DFT results

r²SCAN+rVV10 gives the band of the Ru-C stretch of CH bonded to two C and Ru (mixed with the skeletal bend at CH bonded to two C and Ru; one mode per cell) at the reacting site after the step Ru(chd)(CO)3 → Ru(chd)(CO)2* + CO (chd = 1,3-cyclohexadiene) on Q³ α-cristobalite SiO2(101) surface (4.9 SiOH nm⁻²) (1.6 nm² cell) (remark: the product may have lower forms; less sure, as it couples to atoms that were held) a share of the named motion in the band of 31 %.